Calculated properties

Within SevenNet-l3i5 (machine-learned potential), Mn6Si [R-3m] (remark: without LO-TO splitting) is found to have a top zone-centre optical mode of 356 cm⁻¹.
CaCu2Sn2 intermetallic [I4/mmm, No. 139] was studied in SevenNet-0 (machine-learned potential) (remark: without LO-TO splitting), where its top zone-centre optical mode equals 167 cm⁻¹.